Task: estimate the DFT-PBEsol result for IrPdGe [P6₃/mmc].
Answer: density of states N(E) averaged over approximately E_F ± 0.2 eV 0.542 states/eV per atom

Experiment gives GaAs0.25Sb0.75 (alloy, F-43m) at ambient pressure a band gap of 0.68 eV (polycrystal, 300 K, optical).
Q: What does DFT (LDA) give for ordered GaAs₀.₂₅Sb₀.₇₅ [Cm] (P = 0.5 GPa)?
A: The theoretical bandgap energy is 0.00 eV.

Q: What does r2SCAN+D3(BJ) give for Hf2Mo2S3Te5 [Pm]?
A: The density of states N(E) averaged over approximately E_F ± 0.4 eV is 0.336 states/eV per atom.

Q: What does HSE06@PBE give for Al₂InP₃ [Pmm2]?
A: The theoretical lowest direct bandgap is 2.246 eV.